Simulation summary

When the Nb-Ru-Zn compound Nb2Ru3Zn2 (space group C2/m, no. 12) is calculated with r²SCAN, the ε_2 at 0.5 eV excluding the intraband (Drude) term is 53, the ε_2 at 0.75 eV excluding the intraband (Drude) term is 28, the ε_2 at 1 eV excluding the intraband (Drude) term is 27, the ε_2 at 1.25 eV excluding the intraband (Drude) term is 26, the ε_2 at 1.5 eV excluding the intraband (Drude) term is 26 and the ε_2 at 2 eV excluding the intraband (Drude) term is 32.
When Hf3Zn4Al2 (space group C2/m) is calculated with r²SCAN, the ε_2 at 0.5 eV excluding the intraband (Drude) term is 23, the ε_2 at 0.75 eV excluding the intraband (Drude) term is 23, the ε_2 at 1 eV excluding the intraband (Drude) term is 25, the ε_2 at 1.25 eV excluding the intraband (Drude) term is 25, the ε_2 at 1.5 eV excluding the intraband (Drude) term is 21 and the ε_2 at 2 eV excluding the intraband (Drude) term is 18.